Calculations on the 193Ir Mössbauer effect in V-Co-Ir compound V₄CoIr₄ in I4/mmm, tetragonal with r2SCAN yield an isomer shift against Ir metal (Ir) of 1.36 mm/s.

Calculations on SrCa(CO3)2 in Pmc21 with r²SCAN + spin-orbit coupling yield a valence spin splitting of 4 meV and a conduction spin splitting of 0.00 meV.

With r²SCAN+rVV10, we obtain for MgIn5Se8 in F-43m an absorption of a small sphere in water (400 to 700 nm) of 2.5 μm²/μm³ and an absorption of a small sphere in water (700 to 1350 nm) of 4.9 μm²/μm³.

With r2SCAN, we obtain for the Ca-Mg-Au-Sn compound Ca₂MgAu₄Sn₃ in P4̄m2, tetragonal an electrons per atom (filled shells, Au 5d) of 9.7, a band centre from the Fermi level (filled shells, Au 5d) of -5.05 eV, an electrons per atom (filled shells, Sn 5s) of 1.6, a band centre from the Fermi level (filled shells, Sn 5s) of -7.66 eV, an electrons per atom (filled shells, Sn 5p) of 3.5 and a band centre from the Fermi level (filled shells, Sn 5p) of -3.02 eV.

Calculations on Tl₂Zn₃RuF₁₂ (thallium zinc ruthenium fluoride) in R3̄m, rhombohedral with r2SCAN yield a field gradient Vzz (Tl) of 2.29 ×10²¹ V/m², a field gradient's asymmetry (Tl) of 0.00, a field gradient Vzz (Zn) of 7.28 ×10²¹ V/m², a field gradient's asymmetry (Zn) of 0.29, a quadrupole coupling size (Zn) of 21.5 MHz and a highest NQR line (Zn) of 6.34 MHz.

Calculations on the Rh-Pt-Al compound RhPt₃Al₂ in Pmc2₁, orthorhombic with r2SCAN yield a resistivity times mean free path along worst axis of 25.2 ×10⁻¹⁶ Ω m².

Calculations on Na₃Ag₃HgF₈ (sodium silver mercury fluoride) in R3̄m, rhombohedral with r2SCAN yield a nearest neighbours (Hg–F) of 2.29 Å, a nearest neighbours (Na–F) of 2.31 Å and a nearest neighbours (Ag–F) of 2.49 Å.

With r²SCAN shifted to the HSE06 gap, we obtain for NaHgPO₄ in Cmcm, orthorhombic a refractive index at long wavelengths of 1.80, an electronic permittivity of 3.22, a refractive index at 589 nm of 1.83, a birefringence at long wavelengths of 0.180, a birefringence at 589 nm of 0.202 and a Abbe number of 35.

With r²SCAN+U, we obtain for Li₃Cu₂HP₄O₁₄ in P1̄, triclinic a computed band gap of 2.47 eV.

Calculations on Mo2FeNi6 in C2/m with r2SCAN yield a volume of 11.6 Å³ per atom.

With r2SCAN, we obtain for NdCr4Al8 in I4/mmm a formation energy of -0.30 eV per atom.

Calculations on Zr₃SnCN in P3̄m1, trigonal with r2SCAN yield a width of hyperbolic range of 0.00 eV and a mean interband ε2 from 800 to 2500 nm of 39.

Calculations on BaSrMgSi₂O₇ in P2₁, monoclinic with r2SCAN yield a volume of 14.5 Å³ per atom.

With r2SCAN, we obtain for Sc2Cu2Si3 in Cmcm a reflectance (450 nm) of 50 %, a reflectance (550 nm) of 51 %, a reflectance (633 nm) of 52 % and a reflectance (650 nm) of 52 %.

With HSE06, we obtain for Li₂ScPuTe₄ (lithium scandium plutonium telluride) in P2/m, monoclinic a computed least direct gap of 1.31 eV.

Calculations on CaIrAs (calcium iridium arsenide) in Cmcm, orthorhombic with r2SCAN yield a unscreened plasma energy of free electrons of 3.27 eV, a least unscreened plasma energy over polarisations of 2.19 eV, a lowest plasmon of 15.22 eV, a plasmonic quality −ε1/ε2 at 633 nm of 0.26, a sunlight absorbed by an opaque piece of 49 % and a daylight through a 10 nm film of 35 %.